First-principles data

Formula	Space group	Case	Functional	Result
Ra2ThMoO6	Fm-3m	-	HSE	average volume per atom 16.3 Å³ per atom
Cu2Pd3Te4	P-3m1	-	r²SCAN+rVV10	formation energy from the elements -0.26 eV per atom
Mn2AlO2F3	P-1	-	r²SCAN+U	magnetic moment 0.00 μ_B/atom
(110)-oriented PaOs3B surface	Pm-3m	-	r²SCAN	E_surf 2.70 J/m^2
K4LiInSn3	Cc	-	r²SCAN	formation energy from the elements -0.36 eV per atom
Mo5P3	P21/m	non-spin-polarized	r²SCAN+rVV10	formation energy from the elements -0.48 eV per atom
W2Co3Be	P63/mmc	-	r²SCAN	average volume per atom 11.8 Å³ per atom
NbMn2C2	P-3	-	GGA-PBEsol	bulk elastic modulus 256 GPa
Re2MnB	Cmcm	-	GGA-PBEsol	calculated bandgap energy 0.00 eV
MnSnVO6	Pca21	-	r²SCAN+U+rVV10	formation energy from the elements -2.10 eV per atom
Co7Pt	Fm-3m	-	r²SCAN	energy gain ΔE of the spin-spiral (SS) state vs. the lowest collinear state 0.0 meV per magnetic atom; share of the cost of twisting the spins removed by exchange frustration 10 %; spin-spiral turn angle between the closest neighbors that turn, measured from collinear alignment 0.00 deg; turn angle per unit length of the magnetic spiral 0 ° per nm
Ti4Ru3Cu3	Pm	-	r²SCAN	formation energy from the elements -0.54 eV per atom
MnFe2P3	Pnma	-	r²SCAN	maximum magnetic moment on an individual atom 2.20 μB; magnetisation μ_0M 0.00 T; absolute DOS spin polarization at E_F 0.00 %; energy by which FM order is favored over the best competing order -37 meV per magnetic atom
Mn4Rh2PdPt	I4/mmm	-	r²SCAN	calculated bandgap energy 0.00 eV
Li4Mn8Fe3AlO16	Pm	-	r²SCAN+U	magnetic moment 0.78 μ_B/atom
W26Ge	Im-3m	-	r²SCAN	mass density 18.82 g/cm3; E_coh 7.78 eV per atom; DOS(E_F) 0.348 per eV per atom
Fe7B3	P63mc	-	r²SCAN	average volume per atom 9.6 Å³ per atom
NiRhSe4	Pca21	-	r²SCAN	average volume per atom 18.2 Å³ per atom
RuTa2O7	Pnna	-	r²SCAN+rVV10	magnetic moment 0.00 μ_B/atom
VO(PO4)	P4/n	-	r²SCAN+rVV10	bulk elastic modulus 50 GPa
K2ReCl2F4	P21	-	r²SCAN	formation energy from the elements -2.34 eV per atom
Ti2CrMn2C2	I4/mmm	-	GGA-PBEsol	maximum magnetic moment on an individual atom 1.52 μB; magnetisation μ_0M 0.35 T; absolute DOS spin polarization at E_F 13 %
HfNi4As4	P21/m	-	r²SCAN+rVV10	formation energy from the elements -0.37 eV per atom
Zn2O(CN2)	Pmn21	-	r²SCAN+rVV10	formation energy from the elements -0.63 eV per atom